r2SCAN gives Ac1 O4 Rb1 Ti1 [P212121, No. 19] an ε_∞ (r2SCAN) of 3.63.
r2SCAN gives Al2Si2O5(OH)4 [P1] an ε_∞ (r2SCAN) of 2.47.
r2SCAN gives trirutile lithium hexafluorotitanate an ε_∞ (r2SCAN) of 2.37.
r2SCAN predicts that KCl3 [Pa-3] has an ε_∞ (r2SCAN) of 2.96.
r2SCAN gives Au2 O6 Pd1 Ti1 [C2/m, No. 12] an ε_∞ (r2SCAN) of 6.81.
r2SCAN predicts that NaTaO3 (sodium tantalate) [R-3, No. 148] has an ε_∞ (r2SCAN) of 3.50.
r2SCAN gives Br2 O1 Te1 [P21/m, No. 11] an ε_∞ (r2SCAN) of 5.41.
r2SCAN gives As1 O25 Ta9 [I-4, No. 82] an ε_∞ (r2SCAN) of 4.53.
r2SCAN gives H10 K2 Mg3 Na2 [I4/mmm, No. 139] an ε_∞ (r2SCAN) of 3.20.
r2SCAN predicts that ordered Cs0.5Li0.5F [C2/c, No. 15] has an ε_∞ (r2SCAN) of 2.21.
r2SCAN gives H4 I4 K3 N1 [I-43m, No. 217] an ε_∞ (r2SCAN) of 3.17.
r2SCAN predicts that Br1 Cd1 [P-3m1, No. 164] has an ε_∞ (r2SCAN) of 4.68.